Within PBE0-D3(BJ)//ωB97X-D3(BJ), dissociative electron capture by gaseous IrOCl$_{2}$ to give IrOCl + Cl⁻ (remark: not checked against measurements) is found to have a thermochemical onset at 0 K of -0.34 eV.

H$_{2}$O on the bare (001) surface of anatase TiO$_{2}$ (coverage 0.78 per nm², reacted: split into OH (on Ti) and H (on O), 1 O-H bond opened) was studied in r2SCAN+rVV10 (remark: not checked against measurements; the real surface's reconstruction is left out), where its reactive chemisorption energy, gas-phase reference (negative = exothermic) equals -2.11 eV.

C_O near the a-Al$_{2}$O$_{3}$/a-InGaZnO$_{4}$ interface (2.8 Å from interface 1 on the amorphous InGaZnO$_{4}$ side) was studied in HSE06 (remark: one site in one model; shallow levels aren't counted; includes a wider rearrangement of the stack), where its stable charge state across the a-InGaZnO$_{4}$ band gap equals 4 e.

A surface Ru atom (bonded to 6 Al and 4 Ru, and to 3 C and Ru of the adsorbate; 0.4 Å above the adsorbate-free surface's top heavy atom) beside intact adsorbed Ru(EtCp)2 on clean (110) surface of RuAl (1.00 nm⁻² coverage) was studied in PBEsol ΔSCF on r2SCAN+rVV10 geometries (remark: its lab check passed, but had no case like this; partly dissociated, with a bond stretched by over 18%; at best metastable, as a reacted form is lower), where its Ru 3d5/2 core-level shift with respect to the substrate line equals 0.76 eV.

Within rev-vdW-DF2, the band of the twist of CH2 bonded to C and N (2 modes per cell) at the reacting site after the step O-H* + O-Hf(NEtMe)3* → (O)2Hf(NEtMe)2* + HNEtMe (earlier: Hf(NEtMe)4 binds at O-H and loses NEtMe as HNEtMe) on amorphous SiO2 with 4.1 OH per nm² (1.5 nm² cell) (remark: not checked against measurements; one small patch, and a learned potential made the glass; the product may have lower forms) is found to have an infrared band strength per cell for out-of-plane polarisation of 5.6 km/mol.

Within HSE06 on r2SCAN geometries, an In atom (bonded to 5 O and 1 H; to 6 O without the defect; 2.28 Å from the defect) at an O vacancy holding one H (charge +1; as H on metal; the missing O was bonded to 2 In, 1 Ga and 1 Zn; nearest metals In at 2.1 Å, In at 2.3 Å, Ga at 2.3 Å, Zn at 3.0 Å and Zn at 3.4 Å) in amorphous oxide with a metal composition of In:Ga:Zn = 2:1:3 (remark: such values missed their lab check, which had only other elements; a learned potential made the glass; the sign means little, as η is near 1) is found to have a ¹¹⁵In C_Q of -281 MHz.

Within HSE06 on r2SCAN geometries, an O atom (bonded to 1 In and 2 Ga; 2.90 Å from the defect) at interstitial H (charge +1; as a hydroxyl; nearest metals Ga at 2.5 Å, In at 2.6 Å, In at 2.6 Å, In at 2.9 Å and In at 2.9 Å) in a-In-Ga-O (cation ratio In:Ga = 1:2) (remark: such values missed their lab check; a learned potential made the glass; includes a lasting rearrangement of the glass) is found to have a ¹⁷O quadrupole coupling C_Q (eQV_zz/h) of 5.28 MHz.

Within LC-ωPBE-D3(BJ)/SMD//B3LYP-D4 with no outer waters, the aqueous conversion of [MoO2(C7H5O3)(OH)(H2O)] (distorted octahedral, singlet, ligand bound by 1 carboxyl O and 1 phenolic O, protonated at carboxyl O) to [MoO2(C7H5O3)(OH)] (trigonal bipyramidal, singlet, ligand bound by 1 carboxyl O and 1 phenolic O, protonated at carboxyl O) (balanced by liquid water; ligand, in any protonation state: salicylate) (remark: not checked against measurements) is found to have a standard Gibbs energy change (ΔG°, 25 °C) of 1.2 kJ/mol.

Within harmonic transition-state theory on rev-vdW-DF2, SiHN(C(CH$_{3}$)(NCH$_{3}$))(CH$_{3}$)(a) fragmentation to SiN(C(CH$_{3}$)(NCH$_{3}$))(CH$_{3}$)(a) + H(a) on (111)-oriented NiSi$_{2}$ with a terminating layer of Si (remark: this method missed its lab check on barriers) is found to have a log10 of the forward rate constant in s⁻¹ at 200 °C of 8.7, a log10 of the forward rate constant in s⁻¹ at 300 °C of 9.4, a log10 of the forward rate constant in s⁻¹ at 400 °C of 9.9 and a log₁₀(k_−1/s⁻¹), reverse step, per site with θ = 1 for each reacting adsorbate, T = 300 °C of 10.1.

Within rev-vdW-DF2//r2SCAN+rVV10, the reaction O(surface) + F2(g) → 2 F(surface) + 1/2 O2(g) on initially bare a-HfO$_{2}$ after replacement of 5.0 O/nm² with F (2 F per O replaced) (cell area 1.20 nm²) (remark: not checked against measurements; a rebuilt layer, which a real surface needn't reach; one patch of a glass that a learned potential made) is found to have an integral reaction energy at this coverage, averaged from zero coverage of -4.91 eV.

Within LAK on r2SCAN geometries, the 24 Ga atoms in amorphous InGaZnO4 of low density (4.75 g/cm³) (defect-free, quenched sample 2) (remark: such values missed their lab check; a learned potential made the glass) is found to have an avg. ⁷¹Ga QCC magnitude (C_Q, all sites) of 18.7 MHz.

Within r2SCAN+rVV10, the reaction As (adatom) + Sb (top layer) → As (top layer) + Sb (adatom) (incorporation of an adatom) on otherwise bare Si(001)-2×1 surface with a full top layer of Sb atoms (surface supercell of 2.36 nm²) (remark: not checked against measurements) is found to have an incorporation energy (negative if favourable) of -0.52 eV.

The 36 Ga atoms in amorphous oxide with a metal composition of In:Ga:Zn = 1:2:1 (undefected host, quenched structure no. 3) was studied in r2SCAN (remark: such values missed their lab check; a learned potential made the glass), where its avg. ⁷¹Ga QCC magnitude (C_Q, all sites) equals 17.3 MHz, its average absolute ⁷¹Ga NQCC (C_Q) across the 24 sites bonded to 4 O atoms equals 17.2 MHz and its average absolute ⁷¹Ga NQCC (C_Q) across the 11 sites bonded to 5 O atoms equals 17.6 MHz.

Within rev-vdW-DF2//r2SCAN+rVV10, the ligand transfer F* + Sn(acac)2 → acac* + SnF(acac), which hands acac to a top In atom (originally bonded to 3 O and 3 F) on fluorinated bixbyite In2O3(111), with 3.4 F per nm² (1.78 nm² cell) (remark: not checked against measurements) is found to have an E$_{ads}$ of the reactant prior to reaction (more negative = stronger binding) of -1.09 eV, an energy change from the separated reactants to the products as adsorbed, desorption not included of -1.39 eV and a reaction energy with the surface in its lowest-energy configuration found, separated reactants to separated products of -0.42 eV.

An O atom (in O3Ru; bonded to Ru, and to Si and Ni of the surface) of reacted RuO4 (split into O3Ru (on Ni and Si) and O (on Si)) on clean NiSi(010) surface (indexed in Pnma with b as the shortest axis) (0.89 nm⁻² coverage) was studied in RPBE ΔSCF on r2SCAN+rVV10 geometries (remark: its lab check passed, but had no case like this; the thin slab distorts; the surface is metastable, as it has a lower form; other products may be lower), where its BE(O 1s) relative to the Fermi edge with single-line experimental calibration equals 530.33 eV.

Within PBEsol, polar orthorhombic (Pca21) Hf0.5Zr0.5O2 with Y on 3.12% of the cation sites, Ga on 3.12% of the cation sites and compensating vacancies on 1.56% of the O sites (stress-free, one quasi-random Hf15Zr15YGaO63 cell) is found to have an average low-frequency dielectric constant at constant strain of 24.9, a static relative permittivity ε$_{r}$ along the long axis a at constant strain of 21.5, a clamped static relative permittivity along b of 26.3 and a static dielectric constant along the polar c axis at fixed strain of 26.9.

Within scalar-relativistic Hartree-Fock, the isolated neutral Li–Ag diatomic system (most stable electronic state found within the spin-unrestricted approach) (remark: unlike r2SCAN's) is found to have a number of unpaired electrons (n$_{α}$ − n$_{β}$) at r = 0.25 Å of 2, a number of unpaired electrons (n$_{α}$ − n$_{β}$) at r = 0.7 Å of 2, a number of unpaired electrons (n$_{α}$ − n$_{β}$) at r = 0.8 Å of 2 and a number of unpaired electrons (n$_{α}$ − n$_{β}$) at r = 0.9 Å of 2.

Within transition-state theory on rev-vdW-DF2//r2SCAN+rVV10, tetrakis(dimethylamido)zirconium adsorbed on a full inhibitor layer of acetic acid (bound by AcOH → C2H3O2* + ½ H2; 6.7 per nm²), less one molecule per cell, on clean (111) surface of copper (1.48 nm² surface unit cell, gas-phase pressure of 10 Pa) (remark: not checked against measurements; with estimated vibrations) is found to have a log10 of the fractional coverage of physisorbed or chemisorbed intact molecules in equilibrium with the gas at 250 °C, not counting reactions of -10.0.

Within r2SCAN+rVV10, a polar o-phase (Pca21) Hf$_{0.5}$Zr$_{0.5}$O$_{2}$ (001) film with 4 layers of metal ions and vacuum on both sides (alternating hafnium and zirconium planes, polar c axis, 2 H$_{2}$O taken up for every 26 Å² of each face, faces designated by the polarization as cut) (remark: not checked against measurements; the film left that phase as it relaxed, and what it became depends on the search) is found to have a ⟨M–O⟩ bond length of 3-coordinated O at the positive polar (P⁺) termination of 2.09 Å, a ⟨q$_{Bader}$⟩ of O_3c at the positive polar surface of -1.30 e, a mean bond length ⟨d⟩ between OH and its 2 cation neighbours on the face with positive bound charge of 2.19 Å and a Bader charge averaged over OH species bonded to 2 cations at the surface with positive bound charge of -0.70 e.

A N interstitial defect in MgO (magnesia) (Fm-3m) (charge state -1, free-carrier scattering neglected, defect concentration 1 × 10²⁰ cm⁻³) was studied in r2SCAN + T-matrix and Boltzmann transport (remark: this method missed its lab check on dopants that give free carriers; the defect's scattering is probably a little low; rough, as an atom is too loosely held to be harmonic), where its phononic thermal conductivity k$_{ph}$ at 200 K equals 46.5 W/(m K), its phononic thermal conductivity k$_{ph}$ at 400 K equals 27.9 W/(m K) and its phononic thermal conductivity k$_{ph}$ at 600 K equals 19.2 W/(m K).

gaseous CH3NHCN (10 Pa mixed with 100 Pa of N$_{2}$) was studied in unimolecular rate theory on PBE0-D3(BJ) (remark: the same calculation in ωB97M-V missed its lab check on main-group rates; faster routes may be missing), where its common logarithm of the upper bound to the total one-step unimolecular thermal decomposition rate in s⁻¹ at 100 °C equals -25.4, its common logarithm of the upper bound to the total one-step unimolecular thermal decomposition rate in s⁻¹ at 200 °C equals -16.6, its common logarithm of the upper bound to the total one-step unimolecular thermal decomposition rate in s⁻¹ at 300 °C equals -11.0, its common logarithm of the upper bound to the total one-step unimolecular thermal decomposition rate in s⁻¹ at 400 °C equals -7.1 and its temperature at which the upper bound on the total single-step unimolecular decomposition rate constant reaches 0.01 s⁻¹ equals 620 °C.

SiH3(NMe2) adsorbed on Ge(100)-(2×1), with one OH and one H on each dimer, and every OH on the same side of the row (coverage 0.78 per nm², reacted: SiC2H10NO (with OH from the surface, on Ge)) was studied in r2SCAN+rVV10 (remark: not checked against measurements; other products may be lower), where its reactive chemisorption energy, gas-phase reference (negative = exothermic) equals -0.96 eV.

An O atom (neighbours Ga at 1.86 Å (which has 4 O), Zn at 1.96 Å (4 O), In at 2.15 Å (5 O), Zn at 2.29 Å (4 O); 2.83 Å from the defect) at an O vacancy (charge +2; the missing O was bonded to 1 In, 1 Ga and 2 Zn; nearest metals In at 2.2 Å, Zn at 2.6 Å, Zn at 2.8 Å, Ga at 2.9 Å and Zn at 3.0 Å) in amorphous In-Ga-Zn oxide (In:Ga:Zn = 5:1:6) was studied in LAK with a full core hole on r2SCAN geometries (remark: such values missed their lab check; a learned potential made the glass; the structure isn't a minimum in HSE06), where its O K-edge absorption onset shift relative to the same atom without the defect equals -0.83 eV and its O K-edge absorption centroid shift relative to the same atom without the defect equals 0.03 eV.

the gas-phase dissociation TeCl(SMe) → TeCl + SMe was studied in r2SCAN-D4//ωB97X-D3(BJ) (remark: not checked against measurements), where its 0 K bond dissociation energy equals 2.21 eV.

Within PBE0-D3(BJ)//ωB97X-D3(BJ), gaseous ZrCp(OH)⁻ (quartet, anion of: (cyclopentadienyl)(hydroxo)zirconium) (remark: a ground state's spin is unsure) is found to have an electronic energy of the doublet relative to the quartet of 0.09 eV.

The reaction C3H8(g) → CH(CH3)2* + H* (dissociative adsorption; CH(CH3)2 goes to the Si atom and H to the C atom) at an atom of a step's edge and the lower terrace's nearest (bare Si and bare C) on otherwise H-covered 4H-SiC(000-1) with bilayer steps (2.62 nm² cell) was studied in RPBE//r2SCAN+rVV10 (remark: not checked against measurements), where its adsorption energy before reaction, E(adsorbed) − E(separated) equals 0.19 eV and its reaction energy relative to the separated reactants equals -1.57 eV.

Within HSE06 on r2SCAN geometries, an O atom (bonded to 1 In, 1 Ga and 1 Zn; 3.18 Å from the defect) at an O vacancy holding one H (charge +1; as H on metal; the missing O was bonded to 1 In, 1 Ga and 2 Zn; nearest metals Zn at 1.9 Å, Zn at 2.0 Å, Ga at 2.9 Å, Ga at 3.0 Å and In at 3.7 Å) in amorphous oxide with a metal composition of In:Ga:Zn = 4:2:3 (remark: such values missed their lab check; a learned potential made the glass; includes a lasting rearrangement of the glass) is found to have a ¹⁷O quadrupole coupling C_Q (eQV_zz/h) of 6.01 MHz.

Within r2SCAN+rVV10, the band of the rock of SiH3 bonded to Ge (2 modes per cell) at the reacting site before the step SiH3* → SiH* + H2(g) (at two bonded surface atoms (Ge-SiH3 and Ge-H)) on otherwise H-terminated Si(110) (simulation cell of 1.3 nm²) is found to have an ω$_{harm}$ (intensity-weighted mean) of 511 cm^-1 and a harmonic freq. (deuterated, H → D) of 380 cm^-1.

Within rev-vdW-DF2, Nb$_{3}$Cl$_{8}$ (triniobium octachloride) (P-3m1) (remark: open d shells are described poorly without a U) is found to have a nearest-neighbour Cl-Cl distance of 3.328 Å, a minimum Cl-Nb distance of 2.435 Å and a nearest-neighbour Nb-Nb distance of 2.807 Å.

Within PBEsol, the Σ21 (4-21)[11-2] symmetric tilt grain boundary in fluorite CoSi2 (remark: not checked against measurements; may include another fault beside the boundary; a lower structure may exist; may depend on the cell's size) is found to have a work of separation of 3.39 J/m^2.

gaseous OsO⁺ (sextet, cation of: osmium monoxide) was studied in ωB97X-D3(BJ) (remark: a ground state's spin is unsure), where its Hirshfeld charge of the osmium atom equals 1.11 e, its Hirshfeld charge of the oxygen atom equals -0.11 e, its net Hirshfeld spin population at the Os site equals 4.10 and its net Hirshfeld spin population at the O site equals 0.90.

Within r2SCAN, a Zn atom (bonded to 4 O at 1.88 to 2.07 Å) in amorphous oxide with a metal composition of In:Ga:Zn = 1:3:2 (undefected host, quenched structure no. 5) (remark: such values missed their lab check; a learned potential made the glass; the sign means little, as η is near 1) is found to have a ⁶⁷Zn NMR quadrupolar coupling parameter C_Q of -31.7 MHz and an asymmetry η$_{Q}$ of the quadrupole coupling tensor of 0.98.